{"compound": "K2CdCl4", "space_group": "#55", "method": "r²SCAN+rVV10", "mean electron mass [m_e]": 0.49}
{"compound": "Tl2BiNpO6", "space_group": "Fm-3m", "method": "DFT (r2SCAN)", "mean electron mass [m_e]": 25.00}
{"compound": "Si(SeO3)2", "space_group": "#14", "method": "DFT (r2SCAN)", "mean electron mass [m_e]": 2.00}
{"compound": "C9H11N3O4", "space_group": "#4", "method": "r²SCAN+rVV10", "mean electron mass [m_e]": 7.50}
{"compound": "PbInBr2Cl", "space_group": "Cmcm", "method": "r²SCAN+rVV10", "mean electron mass [m_e]": 0.46}
{"compound": "BiMnS2Cl", "space_group": "#62", "method": "DFT (r2SCAN)", "mean electron mass [m_e]": 0.59}
{"compound": "C15H12BrFN2O4", "space_group": "#1", "method": "r²SCAN+rVV10", "mean electron mass [m_e]": 8.50}
{"compound": "Pb2SnS3", "space_group": "Imm2", "method": "r²SCAN+rVV10", "mean electron mass [m_e]": 0.16}